First-principles data

When Hf0.5Zr0.5O2, tetragonal, S.G. P42/nmc, 6.25% of cation sites occupied by Ce (film constrained in plane to the (001) net of the polar phase, biaxially strained by 0%, own lowest-energy orientation, alloy modeled by one Hf15Zr15Ce2O64 SQS) is calculated with r2SCAN+rVV10, the average Bader charge of Ce is 2.42 e, the average Bader charge of Hf is 2.73 e, the average Bader charge of Zr is 2.69 e and the average Bader charge of O is -1.35 e. When monolayer MoS2 with 8.6 S per nm² replaced by F (lateral cell area of 1.40 nm²) is calculated with r2SCAN+rVV10 (remark: a rebuilt layer, which a real surface needn't reach), the HOMO level of the slab relative to vacuum is -5.61 eV and the absolute conduction band edge energy of the slab (vacuum scale) is -5.04 eV. We ran one-shot HSE06 on r2SCAN+rVV10 orbitals and geometries on a slab model of the orthorhombic Pca21 HfO2 (001) surface (free-standing, 6 cation layers) (polarization axis c, +3% applied biaxial strain, adsorbate-free, faces identified by their as-cleaved polarity) (remark: not checked against measurements; the film left that phase as it relaxed, and what it became depends on the search) and found that its slab excess energy over the equally strained bulk, divided by the combined area of both faces is 1.313 J/m^2 and its energy with respect to strain-free monoclinic bulk (P21/c) is 528.8 meV per cation. We ran B2GP-PLYP-D3(BJ)//ωB97X-D3(BJ) on the splitting of a free TeOCl molecule into neutral TeO and Cl fragments (remark: not checked against measurements) and found that its bond cleavage energy at 0 K is 2.40 eV. When the gas-phase reaction SiF(NCO)⁻ → Si(NCO) + F⁻ is calculated with ωB97M-V//ωB97X-D3(BJ) (remark: not checked against measurements), the reaction energy for dissociation at 0 K is 3.74 eV. When nitrogen displaced off-center from the silicon lattice site in orthorhombic hafnium disilicide (Cmcm) (Wyckoff 4c site of Si, shortest interatomic distance 2.39 Å (to Si)) is calculated with PBEsol (remark: not checked against measurements), the formation energy relative to the most stable N site in the extreme Hf-rich limit, where a native defect has zero formation energy is 0.00 eV, the formation energy relative to the most stable N site in the extreme Si-rich limit, where a native defect has zero formation energy is 1.50 eV and the ΔEf relative to the most stable N site (midpoint chemical potentials) is 0.16 eV. When Me-amd adsorbed on Al-terminated θ-CuAl2(001) precovered with 8.2 N per nm² (1.46 nm² cell, Me-amd: N,N'-dimethylacetamidinate) is calculated with optB88-vdW//rev-vdW-DF2 (remark: the same calculation in rev-vdW-DF2 missed its lab check on clean surfaces; the surface itself rearranges; the search may have missed a lower arrangement of the layer; may include a further rebuilding of the surface), the ΔEf (vs. CH4(g), NH3(g), H2(g)) is 2.22 eV and the adsorption energy difference from the bare surface (positive if weaker) is 0.03 eV. We ran optB88-vdW on rev-vdW-DF2 geometries on an ordered monolayer of the phosphonic acid C18H39O3P (R-PO(OH)2 → RPO3H* + ½ H2, R = octadecyl) on bare Cu(100) (5.26 molecules per nm², 2 per cell) (remark: not checked against measurements; noisy by about 0.05 eV) and found that its φ (uncoated substrate) is 4.83 eV.